compound & theory & remark & result \\
\hline
Sn(100) on top of AlInP$_2$(100) [zincblende (110)] & r²SCAN+rVV10 & this method failed a lab check: work of separation & interface separation energy 0.81 J/m^2 \\
Pd$_4$Se(100) on top of SrBiO$_3$(011) & r²SCAN+rVV10 & this method failed a lab check: work of separation & interface separation energy 1.52 J/m^2 \\
Pm-3m VIr3(110) on Im-3m Mo(110) & r²SCAN+rVV10 & - & interface separation energy 5.69 J/m^2; shortest film–substrate distance 2.51 Å; contact potential difference 0.01 eV \\
Nb$_3$Te(100) on top of AlInP$_2$(100) [zincblende (110)] & r²SCAN+rVV10 & this method failed a lab check: work of separation & interface separation energy 2.22 J/m^2 \\